First-principles data

gaseous Hf(GeH3)(NMe2)3, name: tris(dimethylamido)(germyl)hafnium | r2SCAN-D4//ωB97X-D3(BJ) (remark: not checked against measurements; the ion is at best metastable) | vertical electron detachment energy of the anion 0.64 eV
gaseous Cr(CO)4(NCMe), name: (acetonitrile)tetracarbonylchromium | PBE0-D3(BJ)//ωB97X-D3(BJ) (remark: not checked against measurements) | vertical photodetachment energy of the anion in its rearranged form 2.02 eV
gaseous Ni(PH3), name: (phosphine)nickel | PBE0-D3(BJ)//ωB97X-D3(BJ) (remark: not checked against measurements) | VDE (fragmented anion, loosely held together) 1.15 eV